Task: estimate the r2SCAN shifted to the HSE06 gap result for Na₂AmIO₆ (R3̄).
Answer: long-wavelength index of refraction 1.90, optical permittivity ε_opt 3.60, optical constant n at 589 nm 1.97, long-wavelength birefringence 0.001, birefringence at a wavelength of 589 nm 0.007 and direct-transition absorption onset at α = 1 × 10⁴ cm⁻¹ 2.74 eV

Q: What does r2SCAN+U shifted to the HSE06 gap give for GdCoTeO₆ (P3̄1c)?
A: The long-wavelength index of refraction is 2.01, the optical permittivity ε_opt is 4.04, the optical constant n at 589 nm is 2.05, the long-wavelength birefringence is 0.076, the birefringence at a wavelength of 589 nm is 0.086 and the reciprocal dispersive power is 32.